Calculated properties

Li4CaCdGe2 (R-3m) (under biaxial strain of -2% in the (0001) plane) was studied in DFT (PBEsol), where its density of electronic states g(E) within roughly 0.2 eV on either side of the Fermi level equals 0.248 states/eV per atom. delafossite PdCoO2 (R-3m) was studied in SCAN (remark: doubtful), where its density of electronic states g(E) within roughly 0.2 eV on either side of the Fermi level equals 0.110 states/eV per atom. Within DFT (PBEsol), CaAgZn2 (Fm-3m) is found to have a density of electronic states g(E) within roughly 0.2 eV on either side of the Fermi level of 0.494 states/eV per atom and an average band velocity magnitude at EF of 6.544 10⁵ m/s. Within DFT (PBEsol), K4CuCrS4 (I222) is found to have a density of electronic states g(E) within roughly 0.2 eV on either side of the Fermi level of 0.490 states/eV per atom, a spin polarization near the Fermi level of 100 % and a largest local magnetic moment (spin contribution) of 2.587 Bohr magnetons. WIr (Pm-3m) was studied in LAK, where its density of electronic states g(E) within roughly 0.2 eV on either side of the Fermi level equals 1.529 states/eV per atom and its average band velocity magnitude at EF equals 4.824 10⁵ m/s. WReS4 (P-6m2) was studied in DFT-LDA, where its density of electronic states g(E) within roughly 0.2 eV on either side of the Fermi level equals 0.609 states/eV per atom. InGe (I-4m2) was studied in r2SCAN meta-GGA, where its density of electronic states g(E) within roughly 0.2 eV on either side of the Fermi level equals 0.465 states/eV per atom and its average band velocity magnitude at EF equals 10.64 10⁵ m/s. TiWAl2 (Pmmm) was studied in r2SCAN meta-GGA, where its density of electronic states g(E) within roughly 0.2 eV on either side of the Fermi level equals 0.464 states/eV per atom and its average band velocity magnitude at EF equals 4.509 10⁵ m/s.